Within DFT (r2SCAN), the (100) surface plane of SnSr16Si7O32 (P1) is found to have a specific surface energy of 0.95 J m-2.
Within DFT (r2SCAN), the (110) surface plane of ZnCdMg2O4 (I-42m) is found to have a specific surface energy of 1.27 J m-2.
Within r2SCAN+rVV10, the (10-10) surface of Cs3K (P63/mmc) is found to have a specific surface energy of 0.10 J m-2.
The (201) surface plane of Bi5Pd6Ca3 (Pmmn) was studied in DFT (r2SCAN), where its specific surface energy equals 0.69 J m-2.
Within DFT (r2SCAN), the (130) surface plane of Sc8YLa7O24 (Cm) is found to have a specific surface energy of 1.40 J m-2.
The (021) surface plane of Au3Sr2Ge5 (Ibam) was studied in DFT (r2SCAN), where its specific surface energy equals 0.69 J m-2.
Within r2SCAN+rVV10, the (2-1-13) surface plane of Pd20Sb7 (R-3) is found to have a specific surface energy of 1.56 J m-2.
Within DFT (r2SCAN), the (001) surface of Mn3Co (Cmcm) is found to have a specific surface energy of 1.98 J m-2.
The (100) surface plane of Zn12Th (I4/mmm) was studied in DFT (r2SCAN), where its specific surface energy equals 1.14 J m-2.
The (010) surface plane of ordered AlAs0.25P0.75 (Amm2) was studied in r2SCAN+rVV10, where its specific surface energy equals 1.11 J m-2.
The (015) surface plane of Fe2MoB4 (Immm) was studied in DFT (r2SCAN), where its specific surface energy equals 2.26 J m-2.
Within r2SCAN+U, the (101) surface plane of SnMnZnO4 (P4_122) is found to have a specific surface energy of 1.03 J m-2.
The (11-3) surface plane of RbLiMoO4 (lithium rubidium molybdate) (Cc) was studied in r2SCAN+rVV10, where its specific surface energy equals 0.45 J m-2.
The (110) surface plane of Hf5Pb5O14 (P1) was studied in r2SCAN+U+rVV10 (remark: may be polar), where its specific surface energy equals 1.08 J m-2.
The (11-23) surface of ZnInPS (R3m) was studied in DFT (r2SCAN) (remark: may be polar), where its specific surface energy equals 0.76 J m-2.
Within RPBE, the (331) surface plane of full-Heusler AlFeCo2 is found to have a specific surface energy of 2.35 J m-2.
Within DFT (r2SCAN), the (102) surface of Ba5Bi2O2 (P4/mmm) (remark: may be polar) is found to have a specific surface energy of 0.55 J m-2.
The (0001) surface plane of GaSmCa (P6_3/mmc) was studied in DFT (r2SCAN), where its specific surface energy equals 0.91 J m-2.
Within DFT (r2SCAN), the (001) surface plane of ZrCu4S4 (I-42m) is found to have a specific surface energy of 0.24 J m-2.
The (001) surface plane of Al4Mg8Sr (I4/mmm) was studied in DFT (r2SCAN), where its specific surface energy equals 0.80 J m-2.
Within r2SCAN+rVV10, the (010) surface of Hg7In32MoSe24 (P1) is found to have a specific surface energy of 0.43 J m-2.
The (102) surface plane of CoFe2 (I4/mmm) was studied in DFT (r2SCAN), where its specific surface energy equals 2.82 J m-2.
Within DFT (r2SCAN), the (10-11) surface plane of SnGa4C4 (P6_3mc) (remark: may be polar) is found to have a specific surface energy of 1.52 J m-2.
The (100) surface plane of Co2P2O7 (dicobalt diphosphate) (P2_1/c) was studied in r2SCAN+U+rVV10, where its specific surface energy equals 0.99 J m-2.
The (101) surface plane of Be2MgTe3 (Cc) was studied in DFT (r2SCAN), where its specific surface energy equals 0.37 J m-2.
Within DFT (r2SCAN), the (131) surface of VCr2C2 (Cmcm) is found to have a specific surface energy of 2.42 J m-2.
Within DFT (r2SCAN), the (111) surface plane of PdNi3 (I4/mmm) is found to have a specific surface energy of 2.01 J m-2.
Within DFT (r2SCAN), the (100) surface plane of Ga3In2P3S3 (Pmm2) is found to have a specific surface energy of 0.66 J m-2.
The (01-12) surface plane of FeCa4O6 (R-3c) was studied in DFT (r2SCAN), where its specific surface energy equals 0.93 J m-2.
The (103) surface of Pr2Ni3P4 (P-4m2) (no spin) was studied in DFT (r2SCAN), where its specific surface energy equals 1.07 J m-2.
The (301) surface of RhAs3 (Im-3) was studied in r2SCAN+rVV10, where its specific surface energy equals 1.48 J m-2.
The (20-1) surface plane of NiSr8Ba7O16 (C2/m) was studied in DFT (r2SCAN) (remark: perhaps lowered by a distortion), where its specific surface energy equals 0.57 J m-2.